Compound  Symmetry  Case  Theory  Result
Bi2PbTe4  I-4m2, tetragonal  P = 6 GPa  DFT (LDA)  volume 30.8 Å³/atom
LiNaS2  P63/mmc, hexagonal  -  DFT (LDA)  theoretical band gap 0.77 eV
Cu2AgPt  R3m, rhombohedral  -  EAM (force field)  volume 13.9 Å³/atom
LaB2C2  P4/mbm  -  DFT-PBEsol  density of states within about 0.2 eV of the Fermi level 0.200 states/eV per atom
CdZnC2O6  R-3, rhombohedral  -  WC  electron effective mass 0.68 m_e
B3NPAs  P3m1  -  PET-MAD-S 1.6 (machine-learned potential)  bulk modulus 189 GPa
WZrN2  R-3m, rhombohedral  -  MACE-MPA-0 (machine-learned potential)  volume 11.2 Å³/atom
Zn2CdMgS4  Cm, monoclinic  -  SevenNet-0 (machine-learned potential)  lowest optical phonon at the zone centre (negative if imaginary) 59.39 cm⁻¹
B2 AlCo  Pm-3m, cubic  at the lattice parameters of CoFe  AM05  density of states within about 0.2 eV of the Fermi level 0.461 states/eV per atom; mean Fermi velocity 3.229 10⁵ m/s; largest spin moment on one atom 0.000 μB
Mo3W  Pmma, orthorhombic  +2.4% [001] uniaxial strain  EAM (force field)  volume 15.9 Å³/atom
GaAu3Ag3Sb  R3m, rhombohedral  -  MACE-MPA-0 (machine-learned potential)  volume 19.0 Å³/atom
CaCdF4  P4/nmm  -  PBE+D3(BJ)  formation energy -2.87 eV/atom
Sn2CaBaO6  P4/mmm, tetragonal  -  PBE+U  theoretical smallest direct gap 1.284 eV
Ca2NiH4  Cmmm  -  DFT-PBE  density of states within about 0.4 eV of the Fermi level 0.303 states/eV per atom
Al2CuCo2  I4/mmm, tetragonal  -  DFT-PBEsol  magnetic moment 0.51 μB/atom
ZnGeN2  P3m1, trigonal  -  revPBE+D3(BJ)  bulk modulus 141 GPa